Calculated properties

H/Si(001)-(2×1) with ε∥ = −3.0%, reaction SiCl2(g) + H* → SiHCl2* (insertion in a surface bond) at a surface Si atom, 2.22 nm² surface cell by r2SCAN+rVV10 -> Si-Si internuclear distance across the new bond in the optimized product structure 2.35 Å, length of the newly formed Si-H bond in the product 1.48 Å